Q: What does DD-PBE0 on HSE06 geometries give for interstitial Re in diamond cubic Si (Fd-3m) (charge -1, spin 1, about Td symmetry, nucleus: Si with 4 Si at 2.36 Å, 6.08 Å from the atom with the most spin, mean of 24 alike) (remark: sensitive to the k-mesh; the isotropic part lacks core polarization)?
A: The isotropic ²⁹Si hyperfine coupling a is -5.34 MHz and the axial ²⁹Si hyperfine coupling b (A∥ = a + 2b) is -0.31 MHz.

Task: estimate the HSE result for substitutional oxygen on the nitrogen site (O$_{\mathrm{N}}$) in β-Si$_3$N$_4$ (P6$_3$/m, No. 176) (charge -2, spin 1/2, on the N site with 3 Si at a mean 1.74 Å, about C1 symmetry, nucleus: Si with 4 N at 1.73 to 1.74 Å, 3.1 Å from the atom with the most spin) (remark: this charge is never the stable one; the isotropic part lacks core polarization).
Answer: isotropic ²⁹Si hyperfine coupling a -58.9 MHz and axial ²⁹Si hyperfine coupling b (A∥ = a + 2b) -3.06 MHz

Q: What does r²SCAN on HSE06 geometries give for the carbon self-interstitial (C$_{\mathrm{i}}$) in beta-SiC (3C polytype, charge +1, spin 1/2, about D2 symmetry, nucleus: Si with 4 C at 1.86 to 1.89 Å, 4.4 Å from the atom with the most spin, mean of 4 alike) (remark: the isotropic part lacks core polarization)?
A: The isotropic ²⁹Si hyperfine coupling a is -16.4 MHz and the axial ²⁹Si hyperfine coupling b (A∥ = a + 2b) is -1.71 MHz.

Q: What does DD-PBE0 on HSE06 geometries give for substitutional rhenium on the silicon site (Re$_{\mathrm{Si}}$) in alpha-quartz SiO$_2$ (P3$_2$21, No. 154) (charge -1, spin 2, about C2 symmetry, nucleus: Si with 4 O at 1.57 to 1.63 Å, 3.31 Å from the atom with the most spin, mean of 2 alike) (remark: the ground state is unsure; the isotropic part lacks core polarization)?
A: The isotropic ²⁹Si hyperfine coupling a is -7.03 MHz and the axial ²⁹Si hyperfine coupling b (A∥ = a + 2b) is -0.67 MHz.